At the PBEsol+U level, Sr2HfTiO6 (I4/m) (+3% biaxial strain in the (110) plane) shows a volume of 13.3 Å³/atom.